Calculated properties

Formula, Case, Functional, Remark, Result
clean TiN(100) surface, "reaction [C7H8N]* + Ru(tmm)(CO)3 → [C7H8N]Ru(tmm)(CO)2* + CO (Ru(tmm)(CO)3 = tricarbonyl(trimethylenemethane)ruthenium) at a full inhibitor layer of p-toluidine (bound by toluidine → C7H8N* + ½ H2; 5.6 per nm²), less one molecule per cell,, slab cell with a surface area of 1.78 nm²", r2SCAN+rVV10, "not checked against measurements; from a constrained structure, not a true saddle", transition-state energy (relative to the separated reactants) 8.75 eV
clean Ru(0001), "triisobutylaluminium adsorbed on a full inhibitor layer of (dimethylamino)trimethylsilane (bound by SiMe3(NMe2) → SiC5H14N* + ½ H2; 1.9 per nm²), less one molecule per cell,, slab cell with a surface area of 1.57 nm²", r2SCAN+rVV10, not checked against measurements, molecular adsorption energy (negative if bound) -2.29 eV
amorphous HfO2 with 6.7 F per nm², "reaction F* + Hf(MeCp)2Me(OMe) → Me* + Hf(MeCp)2F(OMe) (Hf(MeCp)2Me(OMe) = methoxo(methyl)bis(methylcyclopentadienyl)hafnium), 1.19 nm² cell", ωB97M-V//r2SCAN+rVV10, r2SCAN+rVV10 missed its lab check on barriers; a lower path may exist; one patch of a glass that a learned potential made; the slab has a lower form, activation barrier (from the adsorbed state) 1.75 eV; transition-state energy (relative to the separated reactants) -0.43 eV
clean W(110), "reaction SiH3(NiPr2) → SiH2(NiPr2)* + H* (SiH3(NiPr2) = (diisopropylamino)silane) at a full inhibitor layer of butanethiol (bound by BuSH → C4H9S* + ½ H2; 6.1 per nm²), cell footprint 1.48 nm², gas pressure set to 10 Pa", transition-state theory on rev-vdW-DF2//r2SCAN+rVV10, "not checked against measurements; from a constrained structure, not a true saddle; the final products' energy is unknown; with estimated vibrations", "log10 of the net rate per site in s⁻¹, ignoring competing reactions (150 °C) -69.6; log10 of the net rate per site in s⁻¹, ignoring competing reactions (250 °C) -56.7; log10 of the net rate per site in s⁻¹, ignoring competing reactions (350 °C) -47.8"
a-Al2O3 (7.2 OH/nm²), "MoCl5 adsorbed on a full inhibitor layer of trimethoxy(phenyl)silane (bound by SiPh(OMe)3 + H* → SiC8H11O2* + CH4O; 1.8 per nm²), slab cell with a surface area of 1.11 nm²", optB88-vdW//r2SCAN+rVV10, not checked against measurements; one patch of a glass that a learned potential made; the slab has a lower form, molecular adsorption energy (negative if bound) -1.09 eV
α-cristobalite SiO2(101) slab terminated by single silanols at a coverage of 4.9 nm⁻², "Mo(CO)6 adsorbed, slab cell with a surface area of 1.63 nm²", r2SCAN+rVV10, -, "change in the cell's dipole moment on adsorption (positive if its positive end points outward) -0.02 e Å; zero-point correction to the adsorption energy 0.01 eV; harmonic entropy of adsorption (250 °C, 1 bar) -167 J/(mol K)"
clean Cu(111), "reaction [C6H6N]* + Ru(EtCp)(dmpd) → dmpd* + [C6H6N]Ru(EtCp) (Ru(EtCp)(dmpd) = (2,4-dimethylpentadienyl)(ethylcyclopentadienyl)ruthenium) at a full inhibitor layer of aniline (bound by aniline → C6H6N* + ½ H2; 5.4 per nm²), cell footprint 1.48 nm², gas pressure set to 10 Pa", transition-state theory on optB88-vdW//r2SCAN+rVV10, "not checked against measurements; a surface atom is drawn up, over an unknown barrier; from a constrained structure, not a true saddle; the final products' energy is unknown; with estimated vibrations", "log10 of the net rate per site in s⁻¹, ignoring competing reactions (150 °C) -35.2; log10 of the net rate per site in s⁻¹, ignoring competing reactions (250 °C) -28.7; log10 of the net rate per site in s⁻¹, ignoring competing reactions (350 °C) -24.3"
bare Mo(110), "reaction MoCl5 → MoCl4* + Cl* at a full inhibitor layer of iodoethane (bound by EtI → C2H5* + I*; 2.6 per nm²), less one molecule per cell,, 1.54 nm² cell, gas at 10 Pa", transition-state theory on optB88-vdW//r2SCAN+rVV10, "not checked against measurements; an upper limit; the inhibitors move aside, over an unknown barrier; with estimated vibrations", log10 of the reaction probability per collision (400 °C) 0.0
Si0.5Ge0.5(100)-2×1 surface with one hydrogen atom bonded to each end of every dimer, "reaction Si-H* + MoCl5 → Si-Cl* + MoHCl4, cell footprint 1.22 nm², gas pressure set to 10 Pa", transition-state theory on HSE06-D3(BJ)//r2SCAN+rVV10, r2SCAN+rVV10 missed its lab check on sticking probabilities; one random arrangement of the alloy; the saddle may be that of another motion; with estimated vibrations, log10 of the rate constant of the reaction from the adsorbed state in s⁻¹ (250 °C) 6.3